First-principles data

Hf-Al-Si-O-N glass (cation ratio Hf:Al:Si = 50:39:11, N/(N+O) = 0.13) was studied in r2SCAN+rVV10 (remark: a learned potential made the glass), where its electronic dielectric constant equals 3.84 and its static dielectric constant equals 14.5.

Ge–Sb–Se glass (15 at.% Ge, 18 at.% Sb and 67 at.% Se) was studied in r2SCAN+rVV10 (remark: a learned potential made the glass), where its electronic dielectric constant equals 8.04 and its static dielectric constant equals 14.8.

SiLaOx glass (Si:La = 81:19) was studied in r2SCAN+rVV10 (remark: a learned potential made the glass), where its electronic dielectric constant equals 2.53 and its static dielectric constant equals 6.78.

Within r2SCAN+rVV10, amorphous Sn29In28Al25Ga18 oxide (remark: a learned potential made the glass) is found to have an electronic dielectric constant of 3.82 and a static dielectric constant of 13.1.

Within r2SCAN+rVV10, amorphous Si88Ti12 oxide (remark: a learned potential made the glass; the cells have voids) is found to have an electronic dielectric constant of 2.40 and a static dielectric constant of 4.61.

Within r2SCAN+rVV10, amorphous Zn73Sn22In5 oxide (remark: a learned potential made the glass) is found to have an electronic dielectric constant of 4.32 and a static dielectric constant of 15.1.

Sb–Te–Se–S glass (53 at.% Sb, 22 at.% Te, 7 at.% Se and 18 at.% S) was studied in r2SCAN+rVV10 (remark: a learned potential made the glass), where its electronic dielectric constant equals 17.2 and its static dielectric constant equals 49.4.

Within r2SCAN+rVV10, Ge–Sb–Te–Se glass (40 at.% Ge, 26 at.% Sb, 14 at.% Te and 20 at.% Se) (remark: a learned potential made the glass) is found to have an electronic dielectric constant of 18.6 and a static dielectric constant of 28.7.